When BaPdZnSb2 (space group P4/nmm) is calculated with r2SCAN+rVV10, the resistivity × MFP, worst axis is 55.8 ×10⁻¹⁶ Ω m².

When chrome carbide (Cr3C2) (space group Cmcm) is calculated with DFT (r2SCAN), the resistivity × MFP, worst axis is 71.6 ×10⁻¹⁶ Ω m².

We ran DFT (r2SCAN) on AgGa8Al6 (space group P-3) and found that its resistivity × MFP, worst axis is 14.7 ×10⁻¹⁶ Ω m².

When CeAgSi2 (space group Cmcm) is calculated with DFT (r2SCAN), the resistivity × MFP, worst axis is 37.1 ×10⁻¹⁶ Ω m².

When LaRhZn2 (space group Pmmn) is calculated with DFT (r2SCAN), the resistivity × MFP, worst axis is 33.0 ×10⁻¹⁶ Ω m².

We ran DFT (r2SCAN) on Ag15InSn4 (space group P4/mmm) and found that its resistivity × MFP, worst axis is 13.5 ×10⁻¹⁶ Ω m².

When BaMg9Au2 (space group I41/amd) is calculated with DFT (r2SCAN), the resistivity × MFP, worst axis is 47.4 ×10⁻¹⁶ Ω m².

We ran DFT (r2SCAN) on MgAuZn (space group Cmcm) and found that its resistivity × MFP, worst axis is 16.8 ×10⁻¹⁶ Ω m².

We ran DFT (r2SCAN) on MoRu3Ga2 (space group P4/mmm) and found that its resistivity × MFP, worst axis is 20.8 ×10⁻¹⁶ Ω m².

We ran r2SCAN+rVV10 on Sr2GaSbAs (space group P21/m) and found that its resistivity × MFP, worst axis is 407 ×10⁻¹⁶ Ω m².

We ran DFT (r2SCAN) on Pd5AgAl6 (space group P2/m) and found that its resistivity × MFP, worst axis is 10.5 ×10⁻¹⁶ Ω m².

When Zr3FeB7 (space group Cmcm) is calculated with DFT (r2SCAN), the resistivity × MFP, worst axis is 32.1 ×10⁻¹⁶ Ω m².

When Ni4RuPt3 (space group C2/m) is calculated with DFT (r2SCAN), the resistivity × MFP, worst axis is 8.73 ×10⁻¹⁶ Ω m² and the current spin polarization is 45 %.

When Y3ReB7 (space group Cmcm) is calculated with DFT (r2SCAN), the resistivity × MFP, worst axis is 47.4 ×10⁻¹⁶ Ω m².

When MgGa5 (space group Cmmm) is calculated with DFT (r2SCAN), the resistivity × MFP, worst axis is 8.81 ×10⁻¹⁶ Ω m².

When BiSc5Te4 (space group Immm) is calculated with r2SCAN+rVV10, the resistivity × MFP, worst axis is 16.9 ×10⁻¹⁶ Ω m².